Relaxed structures from a DFT study of Fe in place of Zn at the 180° domain wall on (21-30) in wurtzite ZnO

They can include metastable forms and reference structures, such as a clean host or a free molecule. Learned potentials proposed many of the starting structures, and made any amorphous part.

The defect with the wall at one place (FeO108Zn107, charge +1, net moment 5 μB), relaxed in r2SCAN+rVV10:
216
Lattice="10.3901 0 0 0 8.5351 0 -0.0003 3.0373 28.6637" pbc="T T T"
O 2.871 0.244 0.391
O 8.066 0.244 0.392
Zn 4.899 0.252 0.398
Zn 10.094 0.252 0.399
O 0.274 2.062 0.754
Zn 2.302 2.052 0.757
O 5.469 2.062 0.754
Zn 7.497 2.052 0.76
O 2.871 5.738 1.464
Zn 4.897 5.738 1.474
O 8.067 5.737 1.466
Zn 10.092 5.738 1.474
O 0.296 7.563 1.798
Zn 2.27 7.559 1.783
O 5.492 7.562 1.798
Zn 7.466 7.559 1.785
O 2.893 2.686 2.506
Zn 4.864 2.685 2.494
O 8.088 2.686 2.508
Zn 10.059 2.685 2.495
Zn 2.269 4.513 2.847
Zn 7.464 4.514 2.85
O 0.296 4.509 2.864
O 5.492 4.509 2.863
O 2.891 8.174 3.557
Zn 4.862 8.176 3.553
O 8.086 8.174 3.559
Zn 10.056 8.175 3.554
O 0.293 1.466 3.915
Zn 2.265 1.464 3.905
O 5.489 1.466 3.914
Zn 7.46 1.465 3.909
O 2.891 5.122 4.619
Zn 4.862 5.123 4.614
O 8.087 5.122 4.624
Zn 10.057 5.122 4.616
O 0.294 6.951 4.968
Zn 2.267 6.952 4.951
O 5.489 6.952 4.966
Zn 7.462 6.953 4.955
O 2.89 2.076 5.674
Zn 4.863 2.075 5.663
O 8.085 2.076 5.678
Zn 10.057 2.074 5.663
O 0.292 3.902 6.035
Zn 2.265 3.903 6.012
O 5.488 3.903 6.031
Zn 7.459 3.905 6.019
O 2.888 7.561 6.726
Zn 4.861 7.562 6.714
O 8.084 7.562 6.731
Zn 10.056 7.56 6.715
O 0.289 0.854 7.086
Zn 2.263 0.853 7.063
O 5.484 0.855 7.085
Zn 7.456 0.855 7.07
O 2.884 4.515 7.788
Zn 4.857 4.516 7.774
O 8.081 4.515 7.796
Zn 10.052 4.515 7.776
O 0.286 6.344 8.146
Zn 2.259 6.344 8.117
O 5.482 6.345 8.141
Zn 7.453 6.346 8.124
O 2.88 1.464 8.841
Zn 4.853 1.465 8.827
Zn 10.044 1.464 8.823
O 8.074 1.466 8.85
O 0.281 3.29 9.209
Zn 2.256 3.291 9.168
O 5.473 3.295 9.201
Zn 7.443 3.294 9.177
O 2.875 6.953 9.896
Zn 4.849 6.957 9.882
O 8.074 6.955 9.906
Zn 10.044 6.96 9.882
Zn 2.253 8.779 10.228
Zn 7.439 8.781 10.237
O 0.278 8.793 10.265
O 5.47 8.785 10.259
Zn 4.836 3.908 10.939
Zn 10.03 3.925 10.921
O 2.859 3.9 10.954
O 8.068 3.903 10.964
O 0.273 5.735 11.316
Zn 2.249 5.736 11.284
O 5.461 5.733 11.309
Zn 7.429 5.736 11.288
O 2.857 9.391 12.011
Zn 4.837 9.39 12.005
O 8.066 9.394 12.022
Zn 10.029 9.369 12.001
Zn 2.26 2.679 12.337
Zn 7.413 2.676 12.324
O 0.243 2.71 12.425
O 5.46 2.69 12.368
Zn 10.027 6.368 13.043
O 2.856 6.335 13.064
Zn 4.834 6.347 13.055
O 8.066 6.332 13.065
O 0.274 8.176 13.429
Zn 2.251 8.166 13.411
O 5.458 8.171 13.42
Zn 7.424 8.16 13.407
O 2.848 3.293 14.111
Zn 4.827 3.297 14.123
O 8.137 3.296 14.113
Fe 10.038 3.301 14.125
O 0.251 5.069 14.46
Zn 2.271 5.128 14.478
O 5.466 5.118 14.469
Zn 7.42 5.143 14.48
O 2.873 8.776 15.174
Zn 4.855 8.785 15.193
O 8.076 8.779 15.166
Zn 10.041 8.78 15.193
Zn 7.459 2.049 15.506
O 0.236 2.125 15.466
Zn 2.334 2.061 15.517
O 5.452 2.081 15.506
O 2.846 5.73 16.218
O 8.071 5.738 16.205
Zn 4.886 5.759 16.227
Zn 10.089 5.786 16.241
Zn 2.317 7.55 16.59
Zn 7.485 7.548 16.577
O 0.28 7.584 16.569
O 5.458 7.566 16.579
O 7.54 2.679 17.347
Zn 0.319 2.703 17.408
O 2.323 2.666 17.355
Zn 5.509 2.696 17.389
Zn 2.904 4.478 17.747
O 4.926 4.503 17.722
Zn 8.101 4.487 17.739
O 10.135 4.511 17.711
O 2.339 8.165 18.435
O 7.533 8.167 18.424
Zn 0.32 8.174 18.468
Zn 5.508 8.175 18.463
Zn 2.944 9.985 18.776
O 4.913 10.002 18.762
Zn 8.127 9.989 18.765
O 10.105 9.998 18.753
Zn 0.342 5.123 19.486
O 2.311 5.115 19.472
Zn 5.536 5.12 19.483
O 7.508 5.118 19.466
Zn 2.94 6.941 19.841
O 4.911 6.944 19.83
Zn 8.129 6.948 19.834
O 10.102 6.944 19.826
Zn 0.341 10.606 20.544
O 2.311 10.603 20.52
Zn 5.539 10.608 20.547
O 7.51 10.603 20.517
Zn 2.939 3.893 20.896
O 4.91 3.899 20.877
Zn 8.131 3.895 20.891
O 10.103 3.897 20.871
Zn 0.339 7.554 21.605
O 2.309 7.552 21.586
Zn 5.536 7.556 21.607
O 7.506 7.553 21.584
Zn 2.933 9.383 21.945
O 4.906 9.385 21.933
Zn 8.128 9.384 21.943
O 10.102 9.383 21.93
Zn 0.336 4.504 22.648
O 2.307 4.505 22.637
O 7.504 4.506 22.635
Zn 5.532 4.506 22.651
Zn 2.933 6.333 23.005
O 4.905 6.333 22.994
Zn 8.129 6.334 23.004
O 10.1 6.331 22.992
Zn 0.334 9.99 23.708
O 2.307 9.99 23.696
Zn 5.529 9.991 23.709
O 7.503 9.99 23.695
O 4.905 3.285 24.044
Zn 8.13 3.285 24.05
O 10.1 3.284 24.043
Zn 2.934 3.284 24.051
Zn 0.337 6.942 24.76
O 2.308 6.941 24.755
Zn 5.532 6.944 24.762
O 7.503 6.941 24.754
Zn 2.935 8.768 25.109
O 4.906 8.77 25.106
Zn 8.131 8.768 25.108
O 10.101 8.769 25.105
Zn 0.333 3.893 25.815
O 2.306 3.898 25.802
Zn 5.529 3.893 25.816
O 7.501 3.898 25.802
Zn 2.934 5.721 26.171
O 4.905 5.72 26.161
Zn 8.128 5.722 26.172
O 10.1 5.72 26.16
Zn 0.332 9.383 26.879
O 2.306 9.38 26.866
Zn 5.528 9.383 26.879
O 7.502 9.38 26.867
Zn 2.901 11.203 27.19
O 4.926 11.204 27.2
Zn 8.096 11.204 27.19
O 10.121 11.204 27.2
O 2.329 6.345 27.912
O 7.525 6.344 27.913
Zn 0.301 6.355 27.907
Zn 5.497 6.355 27.908
Zn 2.899 8.155 28.264
O 4.927 8.163 28.273
Zn 8.094 8.155 28.265
O 10.122 8.163 28.274

The defect with the wall at one place (FeO108Zn107, charge +1, net moment 5 μB), relaxed in r2SCAN+rVV10:
216
Lattice="10.3901 0 0 0 8.5351 0 -0.0003 3.0373 28.6637" pbc="T T T"
O 2.876 0.243 0.392
O 8.071 0.243 0.392
Zn 4.904 0.252 0.4
Zn 10.099 0.252 0.4
O 0.277 2.063 0.753
Zn 2.306 2.051 0.756
O 5.473 2.063 0.753
Zn 7.501 2.052 0.758
O 2.874 5.737 1.465
Zn 4.9 5.739 1.475
O 8.069 5.737 1.466
Zn 10.095 5.738 1.475
O 0.298 7.562 1.8
Zn 2.272 7.558 1.783
O 5.494 7.563 1.799
Zn 7.468 7.559 1.785
O 2.894 2.687 2.504
Zn 4.865 2.686 2.492
O 8.089 2.687 2.507
Zn 10.06 2.686 2.493
Zn 2.269 4.513 2.847
O 0.296 4.509 2.866
O 5.492 4.509 2.864
Zn 7.465 4.514 2.85
O 2.89 8.175 3.557
Zn 4.861 8.176 3.554
O 8.085 8.175 3.56
Zn 10.055 8.176 3.555
O 0.292 1.467 3.914
Zn 2.263 1.465 3.903
O 5.487 1.468 3.913
Zn 7.458 1.465 3.907
O 2.889 5.123 4.62
Zn 4.859 5.123 4.614
O 8.084 5.123 4.624
Zn 10.054 5.122 4.616
O 0.29 6.952 4.969
Zn 2.263 6.953 4.951
O 5.486 6.953 4.967
Zn 7.458 6.954 4.955
O 2.886 2.078 5.672
Zn 4.858 2.077 5.661
O 8.081 2.078 5.677
Zn 10.052 2.076 5.661
O 0.287 3.903 6.036
Zn 2.26 3.905 6.012
O 5.482 3.904 6.032
Zn 7.454 3.906 6.019
O 2.882 7.562 6.727
Zn 4.855 7.563 6.714
O 8.078 7.563 6.732
Zn 10.049 7.561 6.715
O 0.283 0.855 7.085
Zn 2.256 0.855 7.06
O 5.478 0.856 7.083
Zn 7.449 0.857 7.068
O 2.877 4.516 7.788
Zn 4.85 4.517 7.775
O 8.074 4.516 7.797
Zn 10.045 4.516 7.776
O 0.278 6.345 8.146
Zn 2.251 6.345 8.117
O 5.474 6.346 8.141
Zn 7.445 6.347 8.125
O 2.871 1.467 8.838
Zn 4.844 1.468 8.824
O 8.065 1.469 8.848
Zn 10.035 1.466 8.82
O 0.272 3.292 9.211
Zn 2.247 3.293 9.17
O 5.464 3.297 9.203
Zn 7.434 3.296 9.18
O 2.865 6.954 9.897
Zn 4.839 6.957 9.882
O 8.064 6.955 9.907
Zn 10.035 6.96 9.883
Zn 2.243 8.781 10.222
Zn 7.429 8.783 10.232
O 0.268 8.794 10.26
O 5.46 8.787 10.254
Zn 4.826 3.91 10.941
Zn 10.018 3.928 10.921
O 2.849 3.902 10.956
O 8.057 3.905 10.968
O 0.263 5.737 11.318
Zn 2.239 5.738 11.287
O 5.45 5.735 11.311
Zn 7.419 5.739 11.291
O 2.846 9.396 12.003
Zn 4.824 9.392 11.997
O 8.055 9.397 12.015
Zn 10.016 9.371 11.994
Zn 2.251 2.682 12.342
Zn 7.403 2.677 12.332
O 0.231 2.71 12.425
O 5.449 2.69 12.372
Zn 10.018 6.367 13.048
O 2.845 6.338 13.068
Zn 4.824 6.346 13.062
O 8.055 6.336 13.07
O 0.263 8.18 13.422
Zn 2.241 8.172 13.404
O 5.446 8.175 13.414
Zn 7.412 8.168 13.402
O 2.831 3.289 14.117
Zn 4.808 3.299 14.12
O 8.126 3.292 14.117
Fe 10.023 3.304 14.121
O 0.236 5.068 14.461
Zn 2.256 5.126 14.473
O 5.454 5.117 14.472
Zn 7.405 5.139 14.472
O 2.86 8.787 15.164
Zn 4.839 8.784 15.182
O 8.063 8.788 15.159
Zn 10.024 8.77 15.183
O 0.244 2.124 15.475
Zn 2.264 2.066 15.546
O 5.464 2.084 15.519
Zn 7.418 2.057 15.555
O 2.871 5.723 16.222
O 8.076 5.721 16.216
Zn 4.851 5.742 16.256
Zn 10.04 5.761 16.281
Zn 7.474 7.549 16.553
O 0.271 7.572 16.553
Zn 2.307 7.553 16.566
O 5.451 7.563 16.562
O 2.848 2.68 17.276
Zn 4.887 2.711 17.286
O 8.073 2.691 17.261
Zn 10.091 2.729 17.308
O 0.283 4.528 17.624
Zn 2.317 4.501 17.647
O 5.459 4.518 17.634
Zn 7.486 4.499 17.636
Zn 0.321 8.174 18.446
O 2.342 8.153 18.416
Zn 5.509 8.177 18.442
O 7.538 8.157 18.405
Zn 2.913 9.96 18.807
O 4.937 9.99 18.776
Zn 8.105 9.963 18.794
O 10.14 9.989 18.765
Zn 0.326 5.129 19.522
O 2.347 5.116 19.49
Zn 5.513 5.126 19.52
O 7.538 5.116 19.481
Zn 2.949 6.939 19.831
Zn 8.136 6.939 19.822
O 10.111 6.949 19.818
O 4.92 6.95 19.823
Zn 0.349 10.602 20.539
O 2.319 10.6 20.532
Zn 5.546 10.603 20.539
O 7.519 10.6 20.522
Zn 2.948 3.891 20.893
O 4.919 3.892 20.884
Zn 8.139 3.895 20.886
O 10.112 3.891 20.877
Zn 0.351 7.558 21.6
O 2.321 7.554 21.58
Zn 5.549 7.56 21.602
O 7.519 7.554 21.576
O 4.919 9.385 21.937
O 10.113 9.384 21.934
Zn 2.948 9.379 21.955
Zn 8.141 9.38 21.95
O 2.319 4.503 22.64
O 7.516 4.502 22.637
Zn 0.349 4.502 22.655
Zn 5.546 4.504 22.658
Zn 2.944 6.332 22.998
O 4.917 6.333 22.988
Zn 8.139 6.333 22.996
O 10.112 6.331 22.986
Zn 0.345 9.989 23.71
O 2.318 9.989 23.701
Zn 5.541 9.99 23.713
O 7.514 9.989 23.698
O 4.915 3.284 24.048
O 10.111 3.283 24.046
Zn 2.945 3.283 24.054
Zn 8.141 3.284 24.052
O 2.318 6.939 24.75
O 7.513 6.939 24.748
Zn 0.347 6.941 24.756
Zn 5.542 6.943 24.757
Zn 2.945 8.765 25.111
O 4.916 8.767 25.108
Zn 8.141 8.765 25.11
O 10.111 8.766 25.107
Zn 0.343 3.892 25.818
O 2.314 3.897 25.805
Zn 5.538 3.893 25.82
O 7.51 3.897 25.804
Zn 2.942 5.721 26.169
O 4.913 5.721 26.158
Zn 8.137 5.722 26.169
O 10.108 5.72 26.157
Zn 0.339 9.382 26.881
O 2.313 9.378 26.867
Zn 5.536 9.382 26.881
O 7.509 9.378 26.866
Zn 2.908 11.202 27.191
O 4.934 11.203 27.201
Zn 8.103 11.203 27.191
O 10.129 11.203 27.201
O 2.335 6.344 27.91
O 7.531 6.343 27.911
Zn 0.307 6.355 27.905
Zn 5.502 6.355 27.906
Zn 2.905 8.154 28.265
O 4.933 8.163 28.275
Zn 8.099 8.154 28.266
O 10.128 8.162 28.275
